Computed values

thermal ALD of Mo on Mo(110) from Mo(acac)3, then SiH(CH3)3, doses: 10 Pa for 2 s then 100 Pa for 10 s, with 5 s purges, acac: acetylacetonate by a mean-field microkinetic model on optB88-vdW//rev-vdW-DF2 (worse than guessing on published processes) (remark: this model missed its lab check; the precursor already loosens a ligand as it lands; the model has no sink for the precursor's carbon, so any that stays limits growth; no growth of Mo, with solid C favoured; that may be false, as this functional puts deposition too far uphill) => net growth per cycle of molybdenum at a deposition temperature of 100 °C 0.00 atoms/nm², net growth per cycle of molybdenum at a deposition temperature of 200 °C 0.00 atoms/nm², net growth per cycle of molybdenum at a deposition temperature of 300 °C 0.00 atoms/nm², net growth per cycle of molybdenum at a deposition temperature of 400 °C 0.00 atoms/nm²